{"formula": "amorphous Si₃N₄, surface groups: 4.3 NH₂/nm² + 4.3 NH/nm²", "case": "reaction C11H19O2* + H2O → Hthd + OH* at a full inhibitor layer of 2,2,6,6-tetramethyl-3,5-heptanedione (enol) (bound by Hthd + NH2* → C11H19O2* + NH3; 1.7 per nm²), A = 1.16 nm² per cell", "xc": "optB88-vdW//r²SCAN+rVV10", "remark": "r2SCAN+rVV10 missed its lab check on layers' densities and losses; crowded by its periodic images; its edge-sharing tetrahedra may be unusually reactive; one patch of a glass that a learned potential made; the slab has a lower form", "surface reaction barrier starting from the adsorbed state [eV]": 0.94}
{"formula": "amorphous Al₂O₃ with 7.2×10¹⁴ OH/cm²", "case": "reaction C8H11O2Si* + H2 → C8H12O2Si + H* at a full inhibitor layer of trimethoxy(phenyl)silane (bound by SiPh(OMe)3 + H* → SiC8H11O2* + CH4O; 1.8 per nm²), A = 1.11 nm² per cell", "xc": "rev-vdW-DF2//r²SCAN+rVV10", "remark": "r2SCAN+rVV10 missed its lab check on layers' densities and losses; a higher saddle may lie on the way; one patch of a glass that a learned potential made; the slab has a lower form", "surface reaction barrier starting from the adsorbed state [eV]": 2.00, "apparent activation energy relative to the separated reactants [eV]": 1.92}
{"formula": "bare W(110)", "case": "reaction C3H4F3S* → C3H3F3 + SH* at a full inhibitor layer of CF3C2H4SH (bound by CF3C2H4SH → C3H4SF3* + ½ H2; 6.1 per nm²), 1.48 nm² cell", "xc": "rev-vdW-DF2//r²SCAN+rVV10", "remark": "r2SCAN+rVV10 missed its lab check on layers' densities and losses; a lower path may exist; from a constrained structure, not a true saddle; the products lie above the transition state; the saddle may be that of another motion", "Ea [eV]": 1.08}
{"formula": "bare TiN(100)", "case": "reaction [CHO2]* + Mo(CO)6 → [CHO2]Mo(CO)5* + CO at a full inhibitor layer of HCOOH (bound by HCOOH → CHO2* + ½ H2; 5.6 per nm²), less one molecule per cell,, 1.78 nm² cell", "xc": "optB88-vdW//r²SCAN+rVV10", "remark": "not checked against measurements; from a constrained structure, not a true saddle; its electronic state is in doubt", "surface reaction barrier starting from the adsorbed state [eV]": 1.60}
{"formula": "low-cristobalite SiO₂(101) carrying 4.9 Si-H moieties per nm²", "case": "reaction Si-H* + Ru(PhEt)(Et-chd) → Si-Ru(PhEt)(Et-chd·H)* (Ru(PhEt)(Et-chd) = (1-ethyl-1,4-cyclohexadiene)(ethylbenzene)ruthenium), A = 1.63 nm² per cell", "xc": "rev-vdW-DF2//r²SCAN+rVV10", "remark": "r2SCAN+rVV10 missed its lab check on barriers; a lower path may exist", "surface reaction barrier starting from the adsorbed state [eV]": 1.61, "apparent activation energy relative to the separated reactants [eV]": 1.01}
{"formula": "Si(100)-(2×1), with one H on each dimer atom", "case": "reaction Si-H* + MoO2(acac)2 → Si-(MoO2(acac)2·H)* (MoO2(acac)2 = bis(acetylacetonato)dioxomolybdenum), 2.36 nm² cell", "xc": "HSE06-D3(BJ)//r²SCAN+rVV10", "remark": "r2SCAN+rVV10 missed its lab check on barriers; a spin crossing wasn't calculated; the path was followed in a higher electronic state", "surface reaction barrier starting from the adsorbed state [eV]": 1.14, "apparent activation energy relative to the separated reactants [eV]": 0.12}
{"formula": "bare Co(0001)", "case": "reaction RuCpEt(CO)2 → Ru(C5H5)Et(CO)* + CO* (RuCpEt(CO)2 = dicarbonyl(cyclopentadienyl)(ethyl)ruthenium), 0.84 nm² cell", "xc": "rev-vdW-DF2//r²SCAN+rVV10", "remark": "r2SCAN+rVV10 missed its lab check on barriers", "surface reaction barrier starting from the adsorbed state [eV]": 0.15, "apparent activation energy relative to the separated reactants [eV]": -1.84}
{"formula": "OH-terminated monoclinic HfO₂(1̄11) (2.3 terminal and 2.3 bridging OH nm⁻²)", "case": "reaction BuSH → SBu* + H* (by S-H scission; BuSH = butanethiol), A = 1.31 nm² per cell", "xc": "ωB97M-V//r²SCAN+rVV10", "remark": "r2SCAN+rVV10 missed its lab check on barriers", "surface reaction barrier starting from the adsorbed state [eV]": 0.19, "apparent activation energy relative to the separated reactants [eV]": -1.08}
{"formula": "Si₀.₅Ge₀.₅(100) with Si–Ge dimers each carrying OH on the Si and H on the Ge, the OH alternating sides along the row", "case": "reaction Ge-H* + MoO2Cl2 → Ge-MoO2Cl* + HCl, A = 1.22 nm² per cell", "xc": "r²SCAN+rVV10", "remark": "this method missed its lab check on barriers; a lower path may exist; a lower, reacted state exists; one random arrangement of the alloy", "surface reaction barrier starting from the adsorbed state [eV]": 1.16}
{"formula": "bare Rh(111)", "case": "reaction Ru(EtCp)2 → Ru(EtCp)* + EtCp* (Ru(EtCp)2 = bis(ethylcyclopentadienyl)ruthenium), 0.99 nm² cell", "xc": "optB88-vdW//r²SCAN+rVV10", "remark": "r2SCAN+rVV10 missed its lab check on barriers; a higher saddle may lie on the way; crowded by its periodic images; its electronic state is in doubt; r2SCAN+rVV10's magnetism here may be an artefact; the adsorbed molecule has a nearly broken bond", "surface reaction barrier starting from the adsorbed state [eV]": 0.13}
{"formula": "Mo native oxide, modeled as a-MoO₃ with 4.1 OH/nm²", "case": "reaction Ru(EtCp)2 → C14H17Ru* + H* (by C-H scission; Ru(EtCp)2 = bis(ethylcyclopentadienyl)ruthenium) at a full inhibitor layer of bis(dimethylamino)dimethylsilane (bound by SiMe2(NMe2)2 + H* → SiC4H12N* + C2H7N; 2.0 per nm²), less one molecule per cell,, A = 1.46 nm² per cell", "xc": "HSE06-D3(BJ)//r²SCAN+rVV10", "remark": "not checked against measurements; from a constrained structure, not a true saddle; one patch of a glass that a learned potential made; the adsorbed precursor is ionized, so this holds only at about one per cell", "surface reaction barrier starting from the adsorbed state [eV]": 0.99}
{"formula": "pristine Ru(0001)", "case": "reaction Hf(MeCp)2Me2 → HfC7H10* + C6H7* + CH3* (in which further bonds part too; Hf(MeCp)2Me2 = dimethylbis(methylcyclopentadienyl)hafnium), A = 1.57 nm² per cell", "xc": "r²SCAN+rVV10", "remark": "this method missed its lab check on barriers; a higher saddle may lie on the way; a lower path may exist; other bonds change too; the adsorbed molecule has a nearly broken bond; the saddle may be that of another motion", "surface reaction barrier starting from the adsorbed state [eV]": 0.10}